DFT results

Task: estimate the HSE06+D3(BJ) result for triclinic AgGaP2Se2S4 (P1).
Answer: volume 20.6 Å³/atom

Q: What does DFT-LDA give for rhombohedral Fe2Mn2Al (R-3m)?
A: The density of states within about 0.2 eV of the Fermi level is 1.649 states/eV per atom, the spin polarisation near the Fermi level is 17.88 % and the largest spin moment on one atom is 2.271 μB.

Task: estimate the DFT (PBEsol) result for YN (P63/mmc) (+4.5% shear strain between [1-100] and [11-20]) (remark: without LO-TO splitting).
Answer: top optical phonon 438 cm-1

Task: estimate the HSE06+D3(BJ) result for monoclinic At2Cl (C2) (same cell size and shape as At2Br).
Answer: computed smallest direct gap 1.244 eV

Q: What does B1WC give for Ba3O2S (P-3m1)?
A: The computed smallest direct gap is 3.101 eV.

Q: What does MACE-MPA-0 (machine-learned potential) give for CsNbO3 (P4mm) (remark: without LO-TO splitting)?
A: The top optical phonon is 812 cm-1.

Q: What does DFT-LDA give for tetragonal Cs2SCl4IBr (I4mm) (remark: doubtful: it includes the strain energy of another functional's geometry)?
A: The energy of formation is -1.23 eV/atom.

Q: What does MS-B86bl give for tetragonal K2NiCl4 (P4/mmm)?
A: The energy of formation is -1.36 eV/atom.

Task: estimate the r2SCAN meta-GGA result for InAl7As5Bi3 (R3m).
Answer: lowest optical phonon at the zone centre (negative if imaginary) 23.77 cm⁻¹

Task: estimate the DFT-LDA result for orthorhombic WOF3 (Cmcm) ((100) biaxial strain, ε = +1.6%).
Answer: computed band gap 0.00 eV

Q: What does r2SCAN meta-GGA give for D022 NbAl3 (remark: without LO-TO splitting)?
A: The top optical phonon is 366 cm-1.

Q: What does DFT (PBEsol) give for trigonal MgZn7S4Se4 (P3m1)?
A: The volume is 21.2 Å³/atom.

Task: estimate the PET-MAD-S 1.6 (machine-learned potential) result for tetragonal La2RhAuC (P4/mmm).
Answer: energy of formation -0.66 eV/atom

Q: What does HSE06 hybrid DFT give for cubic ScRhNiIn (F-43m) (remark: without LO-TO splitting)?
A: The top optical phonon is 235 cm-1.

Task: estimate the SCAN result for orthorhombic Sc2In3AlN6 (Cmmm) (same cell size and shape as Sc2Ga3AlN6).
Answer: computed band gap 2.22 eV

Q: What does rev-vdW-DF2 give for trigonal Sn2SSe2Te (P3m1)?
A: The lowest optical phonon at the zone centre (negative if imaginary) is 26.87 cm⁻¹.

Task: estimate the MACE-MPA-0 (machine-learned potential) result for orthorhombic Zr3Ir2NiZnAl2 (Amm2).
Answer: energy of formation -0.77 eV/atom

Task: estimate the DFT-LDA result for monoclinic TaNi (P2_1/m).
Answer: volume 13.6 Å³/atom

Q: What does DFT (PBEsol) give for orthorhombic MgGeZn3O5 (Imm2) (same cell size and shape as MgCdZn3O5)?
A: The density of states within about 0.2 eV of the Fermi level is 0.069 states/eV per atom.

Task: estimate the DFT (PBEsol) result for ZrTa3Ge2 (I4mm) (remark: without LO-TO splitting).
Answer: top optical phonon 263 cm-1

Q: What does r2SCAN meta-GGA give for Rb2InBiI6 (R3)?
A: The hole mass (harmonic mean over directions) is 0.163 m_e, the shear modulus (Hill average) is 4.25 GPa, the Young's modulus (Hill average) is 11.39 GPa, the elastic constant C11 is 19.49 GPa and the elastic constant C12 is 11.30 GPa.

Task: estimate the r2SCAN meta-GGA result for PbSc2SnO6 (R3).
Answer: elastic Debye temperature 439.3 K

Q: What does HSE06 hybrid DFT give for tetragonal TlLaF4 (P4/mmm)?
A: The computed band gap is 5.04 eV.

Task: estimate the r2SCAN meta-GGA result for orthorhombic Cs2GeP2 (Ibam) ((100) biaxial strain, ε = -3.6%).
Answer: volume 33.2 Å³/atom